DFT results

When a configurationally random alloy of Pt3In0.25Zn0.75 in Pm-3m is calculated with DFT-r2SCAN, the mean separation between nearest-neighbor platinum and indium atoms is 2.81 angstrom and the mean separation between nearest-neighbor platinum and zinc atoms is 2.76 angstrom.

When a configurationally random alloy of La1.75Gd0.25CuO4 in I4/mmm is calculated with DFT-r2SCAN, the mean separation between nearest-neighbor gadolinium and oxygen atoms is 2.28 angstrom and the mean separation between nearest-neighbor lanthanum and oxygen atoms is 2.37 angstrom.